Simulation summary

We ran r2SCAN on an In atom (bonded to 5 O; 3.53 Å from the defect) at interstitial H (charge +1; as a hydroxyl; nearest metals In at 2.5 Å, In at 2.6 Å, In at 2.7 Å, Zn at 2.9 Å and Ga at 3.2 Å) in amorphous InGaZnO4 of low density (4.75 g/cm³) (remark: such values missed their lab check, which had only other elements; a learned potential made the glass) and found that its ¹¹⁵In quadrupolar coupling constant C_Q is -284 MHz and its ηQ is 0.24.